According to LAK ΔSCF on r²SCAN geometries, a Hf atom (bonded to 7 O at 2.09 to 2.23 Å and 1 N at 2.66 Å; 2.6 Å into the amorphous HfO2 from the electrode's outer plane) in a stack of amorphous HfO$_2$ sandwiched between TiN(001) electrodes with 5.2 additional O atoms/nm² (remark: atoms' shifts narrowly missed their lab check; one small model of the interface; the stack has a lower, rebuilt form; the oxide's binding energies are probably too high) has a Hf 4f XPS binding energy difference (solid vs. Fermi level minus gas-phase HfF$_4$ vs. vacuum level) of -8.69 eV. At the r²SCAN ΔSCF level, a Hf atom (bonded to 6 O at 2.05 to 2.44 Å and 2 Pt at 2.99 to 3.43 Å; 3.0 Å into the amorphous HfO2 from the electrode's outer plane) in a stack of Pt/a-HfO$_2$/Pt junction with (111)-oriented electrodes (remark: atoms' shifts narrowly missed their lab check; one small model of the interface; the stack has a lower, rebuilt form; the oxide's binding energies are probably too high) shows a Hf 4f XPS binding energy difference (solid vs. Fermi level minus gas-phase HfF$_4$ vs. vacuum level) of -9.32 eV.